Q: What does r²SCAN+rVV10 give for rhombohedral Ac2PtSe in R-3m, No. 166?
A: The net magnetic moment is 0.00 μB per atom.

Q: What does r²SCAN give for the (11-1) facet of monoclinic K3AlO3 in C2/m, No. 12?
A: The ionization potential is 3.12 eV.

Q: What does r²SCAN+rVV10 give for alpha-Y2TiO5?
A: The lowest optical vibration is 87 cm⁻¹ and the highest vibration at Γ, with the longitudinal shift is 888 cm⁻¹.

Task: estimate the r²SCAN, with independent particles result for orthorhombic ScHf2Sb in Cmcm, No. 63.
Answer: film's extinction coefficient k at 365 nm 2.38 and film's refractive index n at 365 nm 2.82

Q: What does r²SCAN+rVV10 give for monoclinic Cu2CdSnTe2Se2 in C2, No. 5?
A: The net magnetic moment is 0.00 μB per atom.

Q: What does r²SCAN give for orthorhombic Mg3TcN4 in Pmn21, No. 31?
A: The formation energy is -0.73 eV per atom.

Task: estimate the G0W0@r²SCAN result for cubic V3Te in Pm-3n, No. 223.
Answer: lifetime of electrons at 2 eV by G0W0 5.4 fs, inelastic mean free path of electrons at 2 eV by G0W0 0.9 nm, inelastic mean free path of electrons at 5 eV by G0W0 0.7 nm, lifetime of holes at 2 eV by G0W0 5.8 fs and inelastic mean free path of holes at 2 eV by G0W0 1.2 nm

Q: What does r²SCAN give for CaAlGeH in P4/nmm?
A: The net magnetic moment is 0.00 μB per atom.

Q: What does r²SCAN give for the (112) facet of tetragonal TaW7 in P4/mmm, No. 123?
A: The work function is 4.80 eV.

Task: estimate the r²SCAN+rVV10 result for orthorhombic Hg2ZnSe2S in Cmc21, No. 36.
Answer: lattice thermal conductivity in its best direction at 300 K by the Boltzmann equation in r2SCAN 0.59 W/(m K)

Q: What does r²SCAN+rVV10 give for monoclinic Sc3SbSe2 in C2/c, No. 15?
A: The shear modulus is 47 GPa and the Young's modulus is 119 GPa.

Task: estimate the r²SCAN result for tetragonal Be2PbGeAs4 in I-4, No. 82.
Answer: lattice thermal conductivity along a at 300 K by the Boltzmann equation in r2SCAN 20.68 W/(m K), lattice thermal conductivity along b at 300 K by the Boltzmann equation in r2SCAN 20.68 W/(m K), lattice thermal conductivity along c at 300 K by the Boltzmann equation in r2SCAN 16.76 W/(m K), free path beyond which half of the heat is carried at 300 K by the Boltzmann equation in r2SCAN 291.0 nm, mean lattice thermal conductivity with one isotope of each element at 300 K by the Boltzmann equation in r2SCAN 19.77 W/(m K) and share of the heat-carrying phonons' scattering that is by four-phonon collisions at 300 K by the Boltzmann equation in r2SCAN 6.8 %